Relaxed structures from a DFT study of these cases:
- an O vacancy with added N near the interface of orthorhombic Hf0.5Zr0.5O2(100) on amorphous Al2O3
- an O vacancy near the interface of orthorhombic Hf0.5Zr0.5O2(100) on amorphous Al2O3

They can include metastable forms and reference structures, such as a clean host or a free molecule. Learned potentials proposed many of the starting structures, and made any amorphous part.

A periodic cell (Al54Hf25NO180Zr25, charge +2, net moment 1 μB), relaxed in r2SCAN:
285
Lattice="11.3069 0 0 0.0483 11.343 0 0 0 24.4208" pbc="T T T"
O 6.202 1.59 0.093
O 7.103 3.969 0.071
O 8.615 6.135 0.147
O 3.619 8.191 0.099
O 7.5 8.717 0.107
O 4.487 10.774 0.084
O 1.397 3.413 0.174
O 4.686 4.483 0.21
O 10.072 10.1 0.367
O 8.941 2.179 0.453
O 11.122 6.46 0.511
O 1.803 10.993 0.523
Zr 6.419 11.089 0.925
Zr 4.136 6.39 1.036
Zr 1.906 1.648 1.138
Zr 8.863 4.273 1.137
Zr 11.089 8.337 1.212
Hf 5.537 3.043 1.446
Hf 1.069 5.075 1.408
Hf 3.241 9.737 1.445
Hf 9.862 0.63 1.53
Hf 7.534 7.227 1.486
O 3.783 1.819 1.806
O 8.165 10.953 1.959
O 10.645 4.034 2.061
O 1.536 8.601 2.055
O 5.919 6.176 2.218
O 9.432 7.932 2.406
O 0.4 1.144 2.492
O 2.789 5.644 2.52
O 5.075 10.22 2.466
O 7.303 3.419 2.564
O 6.063 1.217 2.694
O 3.854 8.003 2.718
O 1.623 3.398 2.782
O 8.362 5.683 2.783
O 10.57 10.279 2.839
O 0.364 6.403 3.099
O 7.082 8.549 3.095
O 2.632 10.946 3.116
O 9.379 1.77 3.201
O 4.868 3.939 3.213
Zr 4.339 0.654 3.7
Zr 8.792 9.673 3.681
Zr 11.133 2.902 3.768
Zr 6.579 5.137 3.845
Zr 2.103 7.437 3.767
Hf 7.543 1.858 4.054
Hf 3.061 4.093 4.095
Hf 9.869 6.385 4.054
Hf 5.31 8.67 4.064
Hf 0.791 10.91 4.077
O 3.16 2.028 4.627
O 0.928 8.871 4.637
O 7.702 11.127 4.617
O 9.989 4.353 4.657
O 5.425 6.626 4.688
O 0.136 1.288 5.129
O 2.398 5.833 5.121
O 9.2 8.108 5.081
O 4.671 10.403 5.122
O 6.922 3.543 5.189
O 5.786 1.317 5.359
O 1.291 3.563 5.403
O 8.075 5.845 5.375
O 3.531 8.144 5.369
O 10.344 10.388 5.413
O 8.833 2.041 5.819
O 4.326 4.298 5.84
O 11.113 6.581 5.812
O 6.606 8.864 5.791
O 2.065 11.088 5.842
Zr 1.944 1.797 6.391
Zr 8.731 4.099 6.391
Zr 4.21 6.378 6.378
Zr 10.995 8.647 6.368
Zr 6.497 10.915 6.357
Hf 9.975 0.635 6.697
Hf 5.48 2.884 6.721
Hf 0.952 5.157 6.697
Hf 7.749 7.439 6.683
Hf 3.247 9.713 6.722
O 6.064 6.277 7.247
O 3.78 1.714 7.301
O 10.566 4.011 7.305
O 1.518 8.602 7.301
O 8.31 10.835 7.291
O 0.443 1.118 7.744
O 2.713 5.669 7.706
O 7.243 3.426 7.77
O 9.508 7.964 7.754
O 5.04 10.211 7.806
O 6.149 1.162 8.026
O 1.599 3.396 8.043
O 8.436 5.686 8
O 3.889 7.959 7.981
O 10.639 10.209 8.015
O 7.147 8.537 8.428
O 9.388 1.794 8.475
O 4.888 4 8.487
O 0.363 6.3 8.467
O 2.684 10.799 8.529
Zr 4.401 0.59 9.04
Zr 11.083 2.9 9.027
Zr 6.59 5.189 8.991
Zr 2.109 7.393 8.976
Zr 8.83 9.732 9.026
Hf 3.079 4.023 9.331
Hf 9.866 6.424 9.321
Hf 0.802 10.833 9.269
Hf 7.578 1.916 9.383
Hf 5.349 8.62 9.355
O 5.356 6.574 9.846
O 3.2 1.984 9.919
O 0.902 8.802 9.941
O 10.076 4.426 10.023
O 7.755 11.221 9.956
O 2.435 5.739 10.229
O 0.176 1.216 10.305
O 7.01 3.642 10.369
O 9.273 8.15 10.414
O 8.044 5.952 10.557
O 3.481 8.079 10.65
O 4.721 10.35 10.552
O 10.351 10.447 10.633
O 5.766 1.38 10.71
O 1.296 3.497 10.713
O 6.765 8.903 10.921
O 8.909 2.123 11.13
O 4.347 4.232 11.242
O 2.032 10.916 11.218
O 11.041 6.653 11.256
Zr 1.91 1.598 11.495
Zr 4.065 6.266 11.606
Zr 11.025 8.747 11.617
Zr 8.614 4.223 11.663
Zr 6.657 10.883 11.69
Hf 0.753 5.057 11.885
Hf 7.812 7.442 11.889
Hf 10.074 0.764 12.027
Hf 3.304 9.567 12.038
Hf 5.357 2.74 12.225
O 5.921 6.772 12.39
O 8.567 10.881 12.613
O 10.416 4.135 12.695
O 2.285 5.998 12.688
O 3.442 1.946 12.753
O 1.45 8.601 12.811
O 0.447 1.656 12.921
O 7.128 3.415 12.999
O 8.293 5.826 13.143
O 6.171 0.899 13.213
O 9.349 8.24 13.232
O 5.228 9.849 13.237
N 6.467 9.164 13.342
O 10.969 10.352 13.281
O 3.804 7.71 13.394
O 1.365 3.919 13.85
O 9.49 1.943 13.883
O 2.935 10.412 13.894
Al 11.003 2.978 13.965
Al 5.489 7.542 13.986
Al 9.288 9.948 14.006
Al 2.869 2.901 14.149
O 4.414 3.763 14.129
Al 2.09 7.166 14.06
Al 1.231 9.914 14.248
Al 7.977 2.675 14.346
O 0.254 6.429 14.494
Al 6.511 0.269 14.829
Al 7.701 5.618 14.794
O 5.933 5.979 14.832
Al 10.081 7.391 14.763
Al 4.194 9.903 15.097
Al 4.434 5.082 15.249
O 7.992 10.525 15.174
O 2.758 5.806 15.291
O 1.71 8.433 15.309
O 8.198 4.068 15.425
Al 0.973 4.993 15.403
O 10.224 9.055 15.441
O 7.072 1.759 15.482
O 2.271 2.168 15.529
O 5.249 8.428 15.515
O 10.859 3.847 15.608
O 8.801 6.667 15.722
O 0.843 10.993 15.663
O 5.167 11.232 15.792
Al 1.652 0.969 16.536
O 3.263 9.958 16.595
Al 9.441 3.903 16.718
Al 11.124 9.98 16.668
Al 8.279 10.255 16.927
O 4.406 4.837 16.988
Al 2.278 8.619 17
Al 6.102 8.118 17.066
Al 7.369 1.95 17.183
O 1.19 5.251 17.224
O 9.114 2.265 17.343
O 7.843 8.611 17.323
O 6.63 6.425 17.447
O 9.857 10.851 17.459
Al 4.382 11.038 17.513
Al 2.928 5.64 17.574
O 7.317 0.236 17.692
Al 8.554 6.877 17.7
O 2.837 0.718 17.834
O 0.457 1.359 17.791
O 6.474 3.214 17.818
O 3.17 7.359 17.786
Al 5.927 4.824 17.926
O 0.811 9.177 17.866
O 5.352 9.426 17.947
O 9.057 5.08 17.971
O 10.346 7.192 18.23
Al 10.103 1.119 18.339
Al 0.208 5.875 18.58
O 5.108 0.346 18.99
Al 1.67 1.114 19.179
Al 0.069 8.341 19.322
Al 6.928 0.114 19.422
O 3.14 5.355 19.36
O 1.241 7.002 19.471
Al 5.034 9.215 19.64
O 5.871 4.913 19.683
O 8.007 6.803 19.699
O 10.242 2.168 19.815
O 1.711 2.867 19.754
O 10.88 4.775 19.794
Al 3.084 7.249 19.807
O 8.874 0.221 19.888
O 5.029 7.476 19.873
O 3.253 9.203 19.859
Al 9.072 5.147 19.974
O 0.55 11.2 19.981
O 9.842 8.913 20.138
O 6.87 1.628 20.337
O 8.132 3.725 20.311
Al 3.091 3.881 20.283
Al 6.332 6.438 20.339
O 6.462 10.04 20.34
Al 4.463 1.082 20.441
O 4.483 2.832 20.354
Al 0.128 3.247 20.434
O 2.788 0.546 20.491
Al 6.301 3.369 20.513
Al 8.64 2.015 20.629
Al 2.073 10.251 20.745
Al 10.281 10.597 20.658
O 0.838 8.947 20.971
Al 8.918 7.713 21.148
O 9.321 6.009 21.575
O 3.047 7.186 21.803
O 5.02 0.304 21.956
O 2.547 4.31 21.959
O 7.746 8.717 22.036
O 0.248 2.792 22.138
O 6.433 6.249 22.076
Al 6.341 10.314 22.095
O 6.271 3.501 22.308
O 8.768 2.063 22.39
O 0.471 6.364 22.436
Al 0.281 8.122 22.412
O 2.786 10.119 22.418
O 10.293 10.592 22.403
O 5.301 8.908 22.525
Al 2.132 5.916 22.644
Al 3.599 8.575 22.796
Al 1.82 2.999 22.934
O 9.874 8.007 22.903
Al 3.659 0.156 23.099
Al 6.585 7.787 23.1
Al 10.062 6.014 23.294
O 2.748 1.611 23.396
Al 7.346 2.476 23.436
Al 10.206 2.484 23.405
Al 6.059 4.973 23.404
Al 8.848 9.601 23.401
O 7.449 10.897 23.369
O 10.034 4.236 23.775
O 0.819 8.955 23.828
Al 0.25 10.698 23.813
O 11.145 1.117 24.236
O 5.916 6.693 24.325
O 2.407 5.85 24.374

A periodic cell (Al54Hf25NO180Zr25, charge +1), relaxed in r2SCAN:
285
Lattice="11.3069 0 0 0.0483 11.343 0 0 0 24.4208" pbc="T T T"
O 7.122 3.968 0.026
O 6.21 1.6 0.075
O 3.634 8.195 0.105
O 7.517 8.723 0.121
O 4.508 10.782 0.089
O 1.401 3.42 0.165
O 4.702 4.492 0.213
O 8.628 6.136 0.153
O 10.088 10.101 0.374
O 9.003 2.19 0.496
O 11.136 6.47 0.508
O 1.83 10.999 0.524
Zr 6.441 11.098 0.928
Zr 4.149 6.396 1.044
Zr 1.92 1.659 1.137
Zr 8.873 4.264 1.136
Zr 11.107 8.342 1.23
Hf 5.55 3.046 1.443
Hf 1.08 5.082 1.405
Hf 9.885 0.628 1.54
Hf 7.552 7.226 1.5
Hf 3.263 9.741 1.452
O 3.799 1.825 1.8
O 8.182 10.956 1.965
O 10.658 4.052 2.064
O 1.561 8.603 2.059
O 5.934 6.175 2.223
O 9.446 7.927 2.409
O 0.423 1.139 2.493
O 7.318 3.415 2.542
O 2.801 5.644 2.516
O 5.101 10.215 2.465
O 6.077 1.218 2.684
O 3.876 8.001 2.726
O 1.638 3.399 2.773
O 8.372 5.679 2.796
O 10.594 10.264 2.843
O 0.38 6.412 3.095
O 7.104 8.545 3.107
O 2.656 10.943 3.117
O 9.402 1.766 3.211
O 4.884 3.943 3.206
Zr 4.362 0.645 3.704
Zr 8.818 9.661 3.699
Zr 11.152 2.899 3.77
Zr 2.121 7.435 3.779
Zr 6.596 5.132 3.856
Hf 7.564 1.844 4.051
Hf 3.076 4.093 4.093
Hf 9.888 6.371 4.067
Hf 5.335 8.658 4.076
Hf 0.816 10.898 4.081
O 3.182 2.027 4.616
O 0.951 8.865 4.639
O 7.718 11.116 4.619
O 10.003 4.34 4.655
O 5.458 6.619 4.699
O 0.152 1.277 5.121
O 2.419 5.827 5.122
O 9.216 8.092 5.083
O 4.694 10.39 5.116
O 6.94 3.527 5.164
O 5.801 1.305 5.353
O 1.31 3.557 5.396
O 8.106 5.825 5.412
O 3.563 8.128 5.376
O 10.36 10.368 5.413
O 8.85 2.026 5.812
O 4.347 4.298 5.83
O 11.137 6.569 5.805
O 6.627 8.847 5.813
O 2.094 11.082 5.828
Zr 1.961 1.791 6.382
Zr 8.752 4.071 6.41
Zr 4.235 6.368 6.401
Zr 11.009 8.627 6.389
Zr 6.507 10.9 6.37
Hf 9.991 0.613 6.694
Hf 5.489 2.878 6.71
Hf 0.973 5.152 6.709
Hf 7.759 7.417 6.721
Hf 3.264 9.696 6.725
O 3.785 1.722 7.292
O 10.587 4.002 7.298
O 6.083 6.245 7.263
O 1.549 8.572 7.277
O 8.318 10.84 7.304
O 0.464 1.108 7.724
O 7.249 3.398 7.728
O 2.736 5.659 7.712
O 9.525 7.937 7.752
O 5.048 10.201 7.802
O 6.129 1.143 8.008
O 1.625 3.391 8.039
O 3.915 7.951 8.007
O 10.656 10.203 8.015
O 8.426 5.668 8.088
O 9.41 1.776 8.45
O 4.899 3.984 8.488
O 0.378 6.284 8.456
O 7.166 8.524 8.467
O 2.692 10.809 8.493
Zr 4.374 0.597 9.044
Zr 11.14 2.852 9.018
Zr 6.602 5.143 9.038
Zr 2.126 7.386 9.004
Zr 8.854 9.711 9.056
Hf 7.594 1.814 9.32
Hf 0.835 10.823 9.274
Hf 3.096 4.016 9.358
Hf 9.904 6.368 9.381
Hf 5.375 8.616 9.385
O 3.156 1.975 9.926
O 5.433 6.573 9.854
O 0.942 8.823 9.877
O 7.688 11.161 9.95
O 10.098 4.326 10.003
O 2.474 5.74 10.246
O 0.185 1.185 10.294
O 7.066 3.54 10.286
O 9.288 8.1 10.377
O 4.746 10.354 10.514
O 10.298 10.437 10.634
O 5.707 1.386 10.722
O 1.298 3.503 10.739
O 3.542 8.082 10.667
O 8.15 5.809 10.8
O 6.771 8.927 11.047
O 8.894 1.95 11.099
O 4.392 4.247 11.213
O 11.175 6.638 11.163
O 2.104 10.914 11.191
Zr 1.853 1.558 11.525
Zr 8.689 3.918 11.59
Zr 4.119 6.298 11.635
Zr 11.107 8.766 11.634
Zr 6.507 10.93 11.709
Hf 0.806 5.078 11.919
Hf 7.856 7.492 11.908
Hf 3.428 9.57 12.121
Hf 10.023 0.568 12.175
Hf 5.314 2.777 12.261
O 5.944 6.79 12.368
O 3.4 1.971 12.745
O 10.353 4.325 12.74
O 2.367 5.946 12.741
O 8.434 10.686 12.73
O 1.528 8.56 12.792
O 0.316 1.724 12.91
O 7.087 3.614 12.973
O 9.706 8.191 13.032
O 11.15 10.409 13.121
O 6.179 1.029 13.215
O 5.249 9.895 13.194
O 3.839 7.729 13.424
O 9.325 2.151 13.822
O 8.208 6.575 13.83
O 1.317 3.908 13.896
O 2.888 10.468 13.896
Al 10.905 3.063 13.952
Al 2.093 7.184 14.049
Al 5.606 7.631 13.967
O 4.358 3.749 14.142
N 7.522 7.975 14.1
Al 8.768 9.515 14.094
Al 2.815 2.881 14.166
Al 1.225 9.917 14.209
Al 7.853 2.917 14.4
O 0.254 6.403 14.444
Al 10.002 7.256 14.696
Al 6.451 0.379 14.834
O 5.772 6.016 14.844
Al 4.257 9.989 14.99
Al 4.359 5.097 15.23
O 1.633 8.433 15.293
O 7.786 10.535 15.251
Al 0.918 5.019 15.427
O 2.697 5.807 15.36
Al 7.488 5.96 15.425
O 10.051 9.011 15.375
O 7.023 1.874 15.498
O 2.261 2.096 15.529
O 8.038 4.257 15.548
O 5.295 8.55 15.478
O 10.774 3.909 15.611
O 0.769 10.955 15.645
O 5.052 0.025 15.79
O 9.094 6.574 16.082
Al 1.626 0.893 16.519
O 3.269 9.97 16.512
Al 11.02 9.915 16.585
Al 9.385 4.047 16.745
O 4.395 4.842 16.984
Al 6.133 8.196 16.996
Al 2.255 8.659 16.95
Al 8.22 10.301 16.961
Al 7.354 2.007 17.198
O 6.716 6.385 17.203
O 9.094 2.352 17.313
O 1.148 5.26 17.266
O 7.855 8.636 17.401
O 9.826 10.884 17.422
Al 2.904 5.674 17.521
Al 4.356 11.05 17.475
O 7.309 0.307 17.728
O 2.802 0.672 17.841
O 0.456 1.374 17.772
Al 8.678 6.934 17.848
O 3.143 7.395 17.76
O 0.748 9.161 17.818
O 6.435 3.199 17.945
Al 5.908 4.824 17.905
O 5.358 9.458 17.91
O 9.012 5.074 18.134
Al 10.096 1.179 18.251
O 10.387 7.161 18.436
Al 0.276 5.87 18.698
O 5.075 0.311 19.004
Al 1.66 1.107 19.17
O 3.138 5.366 19.324
Al 6.913 0.132 19.446
Al 0.11 8.376 19.362
O 1.298 7.038 19.527
Al 5.028 9.274 19.602
O 1.697 2.86 19.741
O 5.895 4.988 19.651
O 7.975 6.881 19.701
O 10.211 2.148 19.791
Al 3.112 7.273 19.781
O 5.04 7.518 19.818
O 10.911 4.757 19.876
O 3.255 9.231 19.851
O 8.818 0.215 19.951
Al 9.089 5.125 20.013
O 0.555 11.204 19.987
O 9.862 8.957 20.16
O 4.473 2.86 20.306
Al 3.067 3.894 20.253
O 6.462 10.04 20.343
Al 4.463 1.105 20.443
O 6.828 1.641 20.363
Al 0.117 3.197 20.441
O 8.126 3.72 20.362
Al 6.328 6.497 20.357
O 2.784 0.575 20.508
Al 6.288 3.399 20.451
Al 8.615 2 20.643
Al 10.271 10.639 20.666
Al 2.087 10.274 20.761
O 0.864 8.968 21.002
Al 8.927 7.75 21.143
O 9.307 6.04 21.573
O 3.084 7.185 21.803
O 2.527 4.31 21.938
O 5.028 0.318 21.959
O 7.756 8.738 22.048
O 0.239 2.747 22.14
O 6.428 6.279 22.081
Al 6.35 10.318 22.097
O 6.214 3.539 22.266
O 8.744 2.064 22.411
O 0.479 6.378 22.435
Al 0.29 8.135 22.427
O 2.807 10.126 22.426
O 10.307 10.613 22.415
O 5.315 8.917 22.54
Al 2.143 5.924 22.633
Al 3.614 8.578 22.801
Al 1.814 2.995 22.925
O 9.884 8.021 22.909
Al 3.674 0.165 23.11
Al 6.601 7.805 23.119
Al 10.068 6.025 23.298
O 2.762 1.622 23.396
Al 7.274 2.504 23.362
Al 10.195 2.478 23.427
Al 6.055 4.995 23.398
Al 8.863 9.613 23.411
O 7.457 10.901 23.376
O 10.044 4.242 23.76
O 0.835 8.962 23.842
Al 0.268 10.703 23.822
O 11.167 1.115 24.243
O 5.929 6.7 24.332
O 2.423 5.853 24.365

A periodic cell (Al54Hf25NO180Zr25, charge +1), relaxed in r2SCAN:
285
Lattice="11.3069 0 0 0.0483 11.343 0 0 0 24.4208" pbc="T T T"
O 6.19 1.596 0.059
O 3.63 8.184 0.114
O 7.547 8.689 0.118
O 4.495 10.78 0.087
O 1.398 3.398 0.154
O 4.703 4.481 0.208
O 8.631 6.116 0.161
O 10.091 10.082 0.387
O 9.019 2.179 0.526
O 11.139 6.453 0.513
O 1.816 10.984 0.534
Zr 6.43 11.097 0.914
Zr 4.143 6.385 1.044
Zr 1.908 1.639 1.13
Zr 8.861 4.244 1.133
Zr 11.103 8.32 1.235
Hf 5.536 3.038 1.441
Hf 1.078 5.062 1.403
Hf 9.879 0.614 1.549
Hf 7.552 7.211 1.504
Hf 3.255 9.735 1.453
O 3.786 1.82 1.798
O 8.166 10.945 1.969
O 10.647 4.056 2.073
O 1.546 8.608 2.075
O 5.92 6.176 2.227
O 9.437 7.921 2.426
O 0.412 1.14 2.502
O 7.297 3.416 2.541
O 2.787 5.646 2.524
O 5.088 10.216 2.467
O 6.065 1.218 2.687
O 3.858 8.004 2.739
O 1.625 3.399 2.779
O 8.36 5.67 2.799
O 10.573 10.267 2.869
O 0.365 6.419 3.103
O 7.087 8.536 3.115
O 2.64 10.943 3.125
O 9.387 1.762 3.226
O 4.863 3.939 3.207
Zr 4.341 0.651 3.707
Zr 8.789 9.669 3.702
Zr 11.134 2.904 3.772
Zr 2.103 7.438 3.786
Zr 6.572 5.139 3.857
Hf 7.546 1.85 4.057
Hf 3.06 4.094 4.103
Hf 9.868 6.383 4.067
Hf 5.315 8.665 4.083
Hf 0.798 10.905 4.094
O 3.156 2.029 4.626
O 7.7 11.125 4.631
O 9.986 4.35 4.661
O 5.419 6.621 4.7
O 0.937 8.87 4.665
O 0.131 1.288 5.134
O 2.394 5.832 5.137
O 9.2 8.109 5.104
O 4.669 10.4 5.123
O 6.922 3.538 5.177
O 5.781 1.315 5.366
O 1.288 3.567 5.409
O 8.072 5.85 5.392
O 3.54 8.134 5.401
O 10.345 10.385 5.44
O 8.822 2.037 5.833
O 4.33 4.307 5.839
O 11.104 6.58 5.827
O 6.605 8.863 5.82
O 2.067 11.093 5.844
Zr 1.918 1.799 6.398
Zr 8.729 4.098 6.399
Zr 4.208 6.373 6.411
Zr 10.983 8.646 6.402
Zr 6.487 10.916 6.383
Hf 9.957 0.629 6.719
Hf 5.478 2.887 6.728
Hf 0.943 5.161 6.719
Hf 7.75 7.44 6.718
Hf 3.237 9.709 6.74
O 3.757 1.75 7.298
O 10.553 4.011 7.301
O 6.064 6.281 7.258
O 1.512 8.583 7.319
O 8.296 10.834 7.323
O 2.703 5.673 7.736
O 0.42 1.13 7.75
O 7.236 3.431 7.764
O 9.503 7.968 7.796
O 5.021 10.217 7.801
O 6.121 1.173 8.039
O 8.433 5.698 8.017
O 3.871 7.971 8.045
O 10.629 10.216 8.048
O 1.559 3.407 8.059
O 9.364 1.788 8.493
O 4.871 4.003 8.484
O 0.347 6.305 8.487
O 7.145 8.537 8.486
O 2.651 10.827 8.496
Zr 4.346 0.619 9.034
Zr 6.624 5.157 8.998
Zr 2.073 7.422 9.027
Zr 11.04 2.917 9.063
Zr 8.825 9.737 9.086
Hf 3.051 4.007 9.322
Hf 0.788 10.886 9.296
Hf 7.573 1.877 9.421
Hf 9.86 6.413 9.379
Hf 5.355 8.625 9.398
O 5.377 6.558 9.823
O 3.112 1.991 9.919
O 9.953 4.393 9.978
O 0.919 8.862 9.964
O 7.685 11.189 9.986
O 0.13 1.25 10.322
O 2.414 5.736 10.275
O 7.006 3.616 10.365
O 9.274 8.134 10.481
O 4.699 10.364 10.474
O 8.007 5.95 10.618
O 5.691 1.368 10.72
O 3.515 8.078 10.734
O 10.278 10.471 10.66
O 1.258 3.566 10.777
O 6.734 8.897 11.067
O 2.05 11.008 11.149
O 8.839 2.041 11.188
O 4.337 4.191 11.18
O 11.149 6.653 11.233
Zr 1.798 1.66 11.543
Zr 4.147 6.188 11.497
Zr 8.601 4.198 11.718
Zr 11.025 8.784 11.676
Zr 6.477 10.889 11.716
Hf 0.914 5.18 11.997
Hf 7.832 7.439 11.996
Hf 3.287 9.672 12.021
Hf 9.931 0.644 12.185
Hf 5.322 2.723 12.24
O 5.77 6.926 12.416
O 10.477 4.238 12.621
O 8.39 10.659 12.739
O 3.391 1.968 12.751
O 2.56 6.131 12.809
O 1.52 8.597 12.826
O 0.301 1.664 12.967
O 7.032 3.471 12.985
O 5.098 9.905 13.097
O 6.151 0.962 13.232
O 8.232 5.784 13.173
O 9.573 8.107 13.217
O 11.025 10.362 13.166
O 1.397 3.929 13.836
O 2.75 10.625 13.809
O 9.325 2.14 13.887
Al 10.905 3.065 13.909
Al 5.514 7.631 14.002
O 4.419 3.776 14.114
Al 2.885 2.918 14.159
Al 2.135 7.275 14.169
O 3.804 8.109 14.164
Al 8.747 9.569 14.18
Al 1.146 9.997 14.208
Al 7.829 2.888 14.428
O 0.391 6.388 14.404
N 7.408 8.147 14.39
Al 10.288 7.415 14.823
Al 4.117 9.973 14.766
Al 6.469 0.386 14.869
Al 7.687 6.006 14.88
O 5.826 6.066 14.859
Al 4.445 5.086 15.247
O 6.221 8.635 15.321
O 7.931 10.713 15.318
Al 1.009 4.969 15.42
O 2.757 5.772 15.412
O 1.4 8.493 15.366
O 6.929 1.914 15.549
O 10.816 3.935 15.54
O 8.015 4.297 15.478
O 10.083 9.114 15.48
O 2.354 2.265 15.603
O 0.808 11.059 15.661
O 5.08 11.243 15.688
O 9.167 6.535 15.868
O 3.375 9.766 16.389
Al 1.688 0.997 16.487
Al 9.386 4.133 16.621
Al 11.126 9.991 16.648
O 4.502 4.856 16.994
Al 2.242 8.618 16.967
Al 8.368 10.368 16.999
Al 6.436 8.162 17.056
Al 7.388 2.034 17.226
O 9.132 2.418 17.192
O 1.185 5.199 17.26
O 6.824 6.448 17.344
Al 4.387 10.913 17.375
Al 2.955 5.618 17.512
O 8.086 8.687 17.462
O 9.948 10.991 17.494
O 7.405 0.334 17.78
O 2.815 0.517 17.765
O 0.569 1.508 17.753
Al 8.732 6.888 17.78
O 3.11 7.343 17.761
O 5.414 9.329 17.807
Al 6.029 4.88 17.901
O 0.809 9.202 17.884
O 6.506 3.223 18.024
Al 10.203 1.336 18.107
O 9.057 5.077 18.073
O 10.454 7.14 18.335
Al 0.301 5.817 18.68
O 5.092 0.164 18.94
Al 1.724 1.056 19.154
O 3.148 5.319 19.318
Al 0.138 8.333 19.367
Al 6.965 0.057 19.476
Al 5.025 9.25 19.525
O 1.296 6.98 19.551
O 10.174 2.061 19.744
O 5.915 4.999 19.654
O 8.033 6.841 19.719
O 1.706 2.799 19.77
O 10.904 4.69 19.837
Al 3.124 7.23 19.776
O 5.041 7.504 19.83
O 3.253 9.196 19.785
Al 9.088 5.097 20.004
O 0.591 11.2 19.989
O 8.726 0.112 20.171
O 4.479 2.814 20.237
O 9.902 8.908 20.158
O 6.773 1.603 20.33
O 8.145 3.663 20.329
Al 3.075 3.85 20.253
O 6.451 9.959 20.321
Al 4.549 1.055 20.385
Al 0.095 3.122 20.413
Al 6.289 3.384 20.371
Al 6.355 6.503 20.353
O 2.861 0.521 20.454
Al 8.585 1.924 20.657
Al 2.117 10.241 20.737
Al 10.289 10.611 20.669
O 0.896 8.941 21.001
Al 8.955 7.713 21.153
O 9.338 5.994 21.579
O 3.103 7.157 21.808
O 5.066 0.281 21.936
O 2.53 4.275 21.938
O 7.779 8.725 22.045
O 0.206 2.709 22.124
O 6.463 6.274 22.08
Al 6.383 10.263 22.078
O 6.187 3.54 22.214
O 8.711 2.056 22.424
O 0.496 6.36 22.442
Al 0.309 8.12 22.429
O 2.838 10.098 22.404
O 10.347 10.572 22.422
Al 2.155 5.894 22.631
O 5.339 8.893 22.572
Al 3.637 8.552 22.803
Al 1.791 2.959 22.907
O 9.898 7.992 22.908
Al 3.699 0.149 23.073
Al 6.627 7.782 23.128
Al 7.212 2.504 23.312
Al 10.083 5.999 23.3
O 2.748 1.585 23.37
Al 10.173 2.457 23.436
Al 6.052 4.987 23.376
Al 8.879 9.593 23.412
O 7.457 10.871 23.387
O 10.054 4.22 23.773
Al 0.274 10.681 23.83
O 0.843 8.939 23.855
O 11.16 1.096 24.246
O 5.927 6.682 24.331
O 7.12 3.948 24.415
O 2.426 5.831 24.368
